[transition-state theory on r2SCAN+rVV10] otherwise H-covered Ge(001)-(2×1) with an in-plane strain of −1.5%, reaction Cl* + H* → HCl(g) (recombinative desorption) at the two atoms of one dimer (Ge-Cl and Ge-H), 2.48 nm² cell (remark: this method missed its lab check on barriers; the products lie above the transition state): log10 of the rate constant of crossing the barrier in s⁻¹ (300 °C) = -2.2, log10 of the rate constant of crossing the barrier in s⁻¹ (400 °C) = 0.1, log10 of the rate constant of crossing the barrier in s⁻¹ (500 °C) = 1.8
[transition-state theory on HSE06-D3(BJ)//r2SCAN+rVV10] a-SiO2 with a free-OH surface coverage of 1.4 groups/nm², etch step (*O)3SiF + HF(g) + H2O(g) → (*O)2SiF2 + *OH + H2O(g) (HF breaking the Si-O back bond, with H2O as the proton's relay), at the Si that starts bonded to F at 1.58, O at 1.62, O at 1.64 and O at 1.66 Å, whose 1.66 Å bond breaks, 1.45 nm² cell (remark: r2SCAN+rVV10 missed its lab check on barriers; a lower adsorbed state, with the proton already passed, may exist; one patch of a glass that a learned potential made; one site of one small amorphous model; the surface is metastable, as it has a lower form): log10 of the rate constant of crossing the barrier in s⁻¹ (from the adsorbed state, 25 °C) = 4.6, log10 of the rate constant of crossing the barrier in s⁻¹ (from the adsorbed state, 250 °C) = 7.7, log10 of the rate constant of crossing the barrier in s⁻¹ (from the adsorbed state, 600 °C) = 9.4
[transition-state theory on HSE06-D3(BJ)//r2SCAN+rVV10 with a ωB97M-V cluster correction] otherwise hydrogen-covered, 2×1-reconstructed (001) surface of silicon, reaction GeH3Cl(g) → GeH3* + Cl* (dissociative adsorption) at the two atoms of one dimer (bare Si and bare Si), 2.36 nm² cell (remark: r2SCAN+rVV10 missed its lab check on barriers): log10 of the rate constant of crossing the barrier in s⁻¹ (from the adsorbed state, 1000 °C) = 11.6
[transition-state theory on rev-vdW-DF2//r2SCAN+rVV10] otherwise hydrogen-terminated Si(001) 2x1 surface, reaction SiHCl3(g) → SiHCl2* + Cl* (dissociative adsorption) at the two atoms of one dimer (bare Ge and bare Ge), 2.36 nm² cell (remark: r2SCAN+rVV10 missed its lab check on barriers): log10 of the rate constant of crossing the barrier in s⁻¹ (from the adsorbed state, 800 °C) = 9.8, log10 of the rate constant of crossing the barrier in s⁻¹ (from the adsorbed state, 1000 °C) = 10.1
[transition-state theory on ωB97M-V//r2SCAN+rVV10 with a CCSD(T) cluster correction] β-Si3N4(0001) bearing 6.0 NH2 groups and 6.0 NH groups per nm², reaction N-SiH3* + NH3 + NH3 → N-SiH2(NH2)* + H2 + NH3 (co-reactant's ligand exchange; following N-H* + SiH3(NiPr2) → N-SiH3* + HNiPr2; the grafted Si is bonded to one NH of the surface), 1.50 nm² cell (remark: r2SCAN+rVV10 missed its lab check on barriers): log10 of the rate constant of crossing the barrier in s⁻¹ (from the adsorbed state, 100 °C) = -8.8, log10 of the rate constant of crossing the barrier in s⁻¹ (from the adsorbed state, 200 °C) = -5.1, log10 of the rate constant of crossing the barrier in s⁻¹ (from the adsorbed state, 300 °C) = -2.7, log10 of the rate constant of crossing the barrier in s⁻¹ (from the adsorbed state, 400 °C) = -1.0
[transition-state theory on rev-vdW-DF2//r2SCAN+rVV10] bare rutile SnO2(110), reaction HfCl4 → HfCl3* + Cl* (dissociative adsorption), 1.29 nm² cell (remark: r2SCAN+rVV10 missed its lab check on barriers; sensitive to the slab's thickness; the saddle may be that of another motion): log10 of the rate constant of crossing the barrier in s⁻¹ (from the adsorbed state, 100 °C) = 8.1, log10 of the rate constant of crossing the barrier in s⁻¹ (from the adsorbed state, 200 °C) = 9.2, log10 of the rate constant of crossing the barrier in s⁻¹ (from the adsorbed state, 300 °C) = 9.9, log10 of the rate constant of crossing the barrier in s⁻¹ (from the adsorbed state, 400 °C) = 10.4
[transition-state theory on RPBE//r2SCAN+rVV10] otherwise adsorbate-free Si(001) 2×1 surface with one C atom in the subsurface directly under the adsorption site, reaction H* + H* → H2(g) (recombinative desorption) at neighbouring atoms of two dimers in one row (Si-H and Si-H), 2.36 nm² cell (remark: r2SCAN+rVV10 missed its lab check on barriers; a bare dimer is flat rather than buckled in some state; a state with two lone dangling bonds may have a lower, spin-polarized form): log10 of the rate constant of crossing the barrier in s⁻¹ (400 °C) = -4.5, log10 of the rate constant of crossing the barrier in s⁻¹ (600 °C) = -0.4, log10 of the rate constant of crossing the barrier in s⁻¹ (800 °C) = 2.3, log10 of the rate constant of crossing the barrier in s⁻¹ (1000 °C) = 4.1
[transition-state theory on rev-vdW-DF2//r2SCAN+rVV10] bare Rh(111) facet, reaction SiH3* → SiH2* + H* (further dissociation; following SiH4 → SiH3* + H*; the grafted Si is bonded to three Rh of the surface), 0.99 nm² cell (remark: not checked against measurements; a higher saddle may lie on the way; a ligand had already left the adsorbed group, unlike in the equation; its electronic state is in doubt; r2SCAN+rVV10's magnetism here may be an artefact; the starting fragment isn't quite the equation's): log10 of the rate constant of crossing the barrier in s⁻¹ (100 °C) = 9.4, log10 of the rate constant of crossing the barrier in s⁻¹ (200 °C) = 10.3, log10 of the rate constant of crossing the barrier in s⁻¹ (300 °C) = 10.9, log10 of the rate constant of crossing the barrier in s⁻¹ (400 °C) = 11.4